Simulation summary

- gas-phase reaction Mo(EtCp)(CO)2(NO) + H2 → MoH(CO)2(NO) + EtCpH: ωB97M-V//PBE0-D3(BJ) (remark: not checked against measurements; the saddle lies below the separated products; oxidative addition wasn't searched) activation enthalpy at 298 K (one step, from separated reactants) 249.7 kJ/mol, Gibbs energy of activation at 298 K and 1 bar (one step, from separated reactants) 282 kJ/mol, Gibbs energy of activation at 500 K and 1 bar (one step, from separated reactants) 306 kJ/mol, Gibbs energy of activation at 700 K and 1 bar (one step, from separated reactants) 331 kJ/mol
- gas-phase dissociative ionization e⁻ + SiH(OEt) → SiH + OEt⁺ (rearranged) + 2 e⁻: r2SCAN-D4//ωB97X-D3(BJ) (remark: not checked against measurements) thermochemical threshold energy at 0 K 10.83 eV
- amorphous InGaO_x (In/Ga = 1/1), Ga atom (bonded to 5 O at 1.86 to 2.05 Å), pristine, quenched model 3: r²SCAN (remark: such values missed their lab check; a learned potential made the glass) quadrupole coupling C_Q of ⁷¹Ga -18.2 MHz, field-gradient asymmetry η 0.67
- a-HfO$_2$ (6.7 OH/nm²), Hf atom (bonded to 4 Br, and to 2 O of the surface) of intact adsorbed HfBr4, at a coverage of 0.84/nm²: HSE06 ΔSCF on r2SCAN+rVV10 geometries (remark: its lab check passed, but had no case like this; one small patch, and a learned potential made the glass; its calibration, in a metal, may not carry over; less sure for a transition metal in a compound) core-level Hf 4f7/2 binding energy (from the vacuum level of the adsorbate-free surface, calibrated to one measured line) 21.66 eV
- zinc-blende AlP [F-43m], Sb on Al's site, neutral, 1e20 defects/cm³: PBEsol (partly with r2SCAN force constants) + T-matrix and Boltzmann transport (remark: the same calculation in r2SCAN missed its lab check; from a small supercell, whose images affect the defect strongly; the force constants are rough) lattice thermal conductivity at 200 K 33.8 W/(m K), lattice thermal conductivity at 400 K 21.9 W/(m K), lattice thermal conductivity at 600 K 16.3 W/(m K)
- dissociation of adsorbed HCO into adsorbed CH and O on Co(0001): harmonic transition-state theory on r2SCAN+rVV10//rev-vdW-DF2 (remark: the same calculation in rev-vdW-DF2 missed its lab check on barriers) log10 of the forward rate constant in s⁻¹ (200 °C) 5.2, log10 of the forward rate constant in s⁻¹ (300 °C) 6.5, log10 of the forward rate constant in s⁻¹ (400 °C) 7.5, log10 of the backward rate constant in s⁻¹ (300 °C, per site at unit coverages) 1.3
- gas-phase dissociative electron attachment e⁻ + MoOCl(NEtMe) → MoO(NEtMe)⁻ + Cl: r2SCAN-D4//ωB97X-D3(BJ) (remark: not checked against measurements; a ground state's spin is unsure) thermochemical threshold energy at 0 K 3.87 eV
- dehydrated amorphous SiO$_2$ with 1.4 free OH groups per nm² and strained, exposed Si atoms, SiHCl3 adsorbed, 1.45 nm² supercell, gas pressure 10 Pa: transition-state theory on optB88-vdW//r2SCAN+rVV10 (remark: not checked against measurements; one patch of a glass that a learned potential made; the slab has a lower form) log10 of the equilibrium fractional coverage by the intact molecule, ignoring reactions (250 °C) -5.7
- PtScZn [No. 63], DFT-r2SCAN optimised structure, a$_0$ < c$_0$ < b$_0$: r2SCAN with spin–orbit coupling ballistic conductance per area (across the (001) plane) 0.525 ×10¹⁵ S/m², ballistic conductance per area (across the (100) plane) 0.586 ×10¹⁵ S/m², ballistic conductance per area (across the (010) plane) 0.409 ×10¹⁵ S/m², ballistic conductance per area (across the (110) plane) 0.569 ×10¹⁵ S/m², ballistic conductance per area (across the (101) plane) 0.555 ×10¹⁵ S/m², ballistic conductance per area (across the (011) plane) 0.489 ×10¹⁵ S/m²
- pair of neutral Cs and Ir atoms in vacuum, energy: CM frame, scattering: classical, potential: repulsive part, state: lowest found: scalar-relativistic MP2 (remark: not checked against measurements) momentum-transfer cross section (at 100 eV) 5.67 Å², momentum-transfer cross section (at 300 eV) 3.84 Å²
- germanium–fluorine bond cleavage in Ge(OH)$_3$-F by HCl under aqueous conditions, associative mechanism, 3 additional explicit waters, preformed etchant complex at 1 mol/L: r2SCAN-D4/SMD//B3LYP-D4 (remark: this method missed its lab check) Gibbs energy barrier at 25 °C (largest rise from the reactants or any minimum reached first) 26.5 kJ/mol, log10 of the Eyring rate per bond in s⁻¹ (25 °C, 1 mol/L of preassociated etchant) 8.1
- clean TiN(100) surface, reaction MoO2Cl2 → MoO2Cl2* (between the inhibitors) at a full inhibitor layer of pivalic acid (bound by tBuCOOH → C5H9O2* + ½ H2; 3.9 per nm²), less one molecule per cell,, 1.78 nm² supercell: optB88-vdW//r2SCAN+rVV10 (remark: not checked against measurements; the adsorbed precursor is ionized, so this holds only at about one per cell; the top may be a constrained point on the way into the layer) activation barrier (from the adsorbed state) 0.46 eV
- C$_2$H$_4$ on the Co/Si-terminated CoSi(100) surface at an initial Si adatom coverage of 15.4 nm⁻², surface cell area 1.17 nm²: optB88-vdW//rev-vdW-DF2 (remark: the same calculation in rev-vdW-DF2 missed its lab check on clean surfaces; the surface itself rearranges) adsorption energy (negative if bound) -1.78 eV, change in adsorption energy from the clean surface (positive if weaker) -0.51 eV
- the reaction CHCHCHCHC* → CHCHCHC* + CH* on Si-terminated C54-TiSi2(111): RPBE//rev-vdW-DF2 (remark: not checked against measurements; the surface itself rearranges) reaction energy (each species adsorbed separately) 0.64 eV
- 2H-MoSe$_2$, substitutional B on the Mo site: r2SCAN+rVV10 with HSE06 band edges (remark: a charge may not be stable; a lower state may be missing; this method missed its lab check) transition level above valence band (-1/-2) 1.10 eV, transition level below conduction band (-1/-2) 0.29 eV
- rutile O$_2$Ti [No. 136], substitutional Ir on the Ti site: r2SCAN with HSE06 band edges zero phonon line (hole capture at charge -1) 1.83 eV, relaxation energy (hole capture at charge -1) 0.54 eV, mean phonon energy (hole capture at charge -1) 85 meV, lower bound on the Huang Rhys factor (hole capture at charge -1) 6.3, classical barrier to nonradiative capture (hole capture at charge -1) 0.77 eV, emission width at 300 K (hole capture at charge -1) 0.52 eV
- Al on Hf's site in a stack of monoclinic HfO2(010) between Pt(111) electrodes, 3.1 Å from the electrode's outer plane at interface 1, in the monoclinic HfO2, at a site bonded to 7 O, 9.4×10¹³ per cm²: GGA-PBEsol (remark: one site in one model; the defect moves or rebonds away from this site; only its sign was checked against measurements) shift of the electron barrier (positive if the effective work function rises) 0.09 eV
- wurtzite AlN with Ca on 4.17% of the cation sites and Ge on 4.17% of the cation sites, stress-free, one quasi-random Al44Ca2Ge2N48 cell: LDA (remark: the same calculation in r2SCAN+rVV10 missed its lab check) optical permittivity perpendicular to c 4.59, optical permittivity along c 4.78
- t-phase HfO$_2$ (space group P42/nmc) with 6.25 cation% Al and 6.25 cation% Nb, 0% biaxial strain relative to the polar phase's (001) plane, lowest-energy orientation for this phase, one Hf$_{28}$Al$_2$Nb$_2$O$_{64}$ SQS cell: r²SCAN (remark: not checked against measurements; the tetragonal cell is distorted, and is tetragonal only on average) mean optical permittivity 4.65
- (20-23)[1-210] symmetric tilt grain boundary in AlB2-type TiB2: r²SCAN (remark: not checked against measurements) grain boundary energy 3.444 J/m², excess volume per area 0.29 Å
- bare Ru(0001), reaction Hf(NMe2)4 → C8H23HfN4* + H* (by C-H scission; Hf(NMe2)4 = tetrakis(dimethylamido)hafnium) at a full inhibitor layer of ethanol (bound by EtOH → C2H5O* + ½ H2; 5.7 per nm²), less one molecule per cell,, 1.57 nm² cell: optB88-vdW//r2SCAN+rVV10 (remark: not checked against measurements; an unconfirmed saddle; the inhibitors move aside, over an unknown barrier) transition-state energy (relative to the separated reactants) 0.04 eV, activation barrier (from the adsorbed state) 0.70 eV, shift of the transition-state energy by the inhibitor (inhibited less uninhibited surface, each at its best site) 2.77 eV
- the reaction cyclo[C(CH2CH3)CH2CH2CHCH]* → EtCpH* + H* on Co/Si-terminated CoSi2(110), EtCpH: 1-ethylcyclopentadiene: RPBE//rev-vdW-DF2 activation barrier from the adsorbed reactant 0.78 eV
- amorphous InGaO_x (In/Ga = 1/2), Ga atom (bonded to 5 O; to 6 O without the defect; 2.40 Å from the defect) at an O vacancy holding one H (charge -1; as H on metal; the missing O was bonded to 1 In and 3 Ga; nearest metals In at 2.0 Å, Ga at 2.1 Å, Ga at 2.2 Å, Ga at 2.4 Å and Ga at 3.2 Å): r²SCAN (remark: not checked against measurements; a learned potential made the glass; metals trap two of the electrons, and in HSE06 such forms are almost never as stable as charge +1; without the cell's charged background, about 0.2 eV higher per unit of positive charge; with the core hole its sign may differ) initial-state Ga 1s binding-energy shift (relative to its element's mean in the defect-free film) 0.17 eV, initial-state Ga 1s binding-energy shift (relative to the same atom without the defect) 0.11 eV
- vapor-phase ligand metathesis of NbF$_5$ with AlH$_3$ giving NbHF$_4$ and AlH$_2$F: ωB97X-D3(BJ) reaction entropy at 298 K and 1 bar 23.3 J/(mol K), zero-point contribution to the reaction enthalpy 5.6 kJ/mol
- moncheite (PtTe$_2$), at the r2SCAN equilibrium geometry: HSE06 + Boltzmann transport with a constant relaxation time (remark: the same calculation in r2SCAN missed its lab check on Hall coefficients for a constant mean free path; without dispersion, so weakly bound layers or chains may lie too far apart) ordinary weak-field Hall coefficient at 295 K (negative if electron-like) (field along a) -7.20 ×10⁻¹⁰ m³/C, ordinary weak-field Hall coefficient at 295 K (negative if electron-like) (field along c) -7.93 ×10⁻¹⁰ m³/C, ordinary weak-field Hall coefficient at 295 K (negative if electron-like) (averaged over directions) -7.44 ×10⁻¹⁰ m³/C
- dipolar dissociation (DD) channel e⁻ + NSi$_2$H$_6$ → H⁻ + [SiH$_3$NSiH$_2$]⁺ + e⁻ (gas phase), parent molecule: disilylaminyl radical: ωB97M-V//ωB97X-D3(BJ) (remark: not checked against measurements) thermochemical threshold energy at 0 K 9.77 eV
- Ca$_2$MgPt$_2$ [No. 71], r2SCAN-optimized geometry with lattice parameters a < b < c: GGA-PBEsol ballistic conductance per area (across the (001) plane) 0.379 ×10¹⁵ S/m², ballistic conductance per area (across the (100) plane) 0.517 ×10¹⁵ S/m², ballistic conductance per area (across the (010) plane) 0.548 ×10¹⁵ S/m², ballistic conductance per area (across the (110) plane) 0.540 ×10¹⁵ S/m², ballistic conductance per area (across the (101) plane) 0.517 ×10¹⁵ S/m², ballistic conductance per area (across the (011) plane) 0.522 ×10¹⁵ S/m²
- decomposition of surface-bound SiCl$_3$F to SiCl$_2$F* and Cl* on Ru/Si-terminated CsCl-type RuSi (110): harmonic transition-state theory on RPBE//rev-vdW-DF2 (remark: DFT didn't follow the whole path; the reactant is unbound in this method, so this means little) log10 of the forward rate constant in s⁻¹ (200 °C) 0.6, log10 of the forward rate constant in s⁻¹ (300 °C) 2.6, log10 of the forward rate constant in s⁻¹ (400 °C) 3.9
- gas-phase reaction SeMe(SH) → SeMe + SH: PBE0-D3(BJ) (remark: not checked against measurements) bond dissociation enthalpy at 298 K 241.4 kJ/mol, reaction entropy at 298 K and 1 bar 133 J/(mol K)
- a-In–Ga–Zn–O with cation ratio In:Ga:Zn = 1:3:6, Zn atom (neighbours O at 1.87, 2.00, 2.12, 2.18 and 2.33 Å; nearest metal Zn at 2.88 Å; 2.84 Å from the defect) at interstitial H (charge 0; as H on metal; nearest metals Zn at 1.7 Å, Zn at 1.7 Å, Ga at 2.8 Å, Zn at 2.8 Å and Zn at 3.1 Å): LAK on r2SCAN geometries (remark: a learned potential made the glass; the structure isn't a minimum in HSE06; this form is never the stable one in HSE06) net s spin on the atom (in its PAW sphere) -0.002 electrons, net p spin on the atom (in its PAW sphere) -0.002 electrons, net d spin on the atom (in its PAW sphere) 0.003 electrons
- a 3-layer stack of WSe2 in AbA CaC AbA stacking, sites lettered from the bottom, anions in capitals: r2SCAN+rVV10 spacing between the facing atomic planes of layers 1 and 2 (from the bottom) 3.281 Å, spacing between the facing atomic planes of layers 2 and 3 (from the bottom) 3.281 Å
- NiSi$_2$ [No. 225], freestanding 3.11-nm-thick (111)-oriented thin film, 30 atomic layers, Si termination top and bottom, bulk-truncated d$_{12}$(Si–Ni) = 0.78 Å, 300 K, I ∥ [10$\bar{1}$], site-projected within atomic spheres: r²SCAN share of the ballistic conductance carried by surface states (over 75% of their weight within 5 Å of the surface) 15 %